| crystal | symmetry | case | theory | cubic forces at classical thermal displacements percent of harmonic | four phonon percent of heat carrying phonons scattering | tunnelling percent of conductivity |
|---|---|---|---|---|---|---|
| AgCd2AlS4 | I-42m | at 300 K | r²SCAN | 22 | 29 | 4 |